Computed values

reduced-density amorphous InGaZnO4 (ρ = 4.75 g cm⁻³), O atom (neighbours Ga at 1.89 Å (which has 4 O), In at 2.10 Å (4 O), In at 2.14 Å (3 O); 2.63 Å from the defect) at an O vacancy holding one H (charge 0; as H on metal; the missing O was bonded to 2 In and 1 Ga; nearest metals Ga at 1.6 Å, In at 2.3 Å, In at 3.2 Å, Ga at 3.3 Å and In at 3.6 Å) | LAK on r²SCAN geometries (remark: a learned potential made the glass; this form is never the stable one in HSE06) | s-orbital spin population in the atom's PAW sphere 0.012 electrons | n_p↑ − n_p↓ within the atomic PAW sphere 0.064 electrons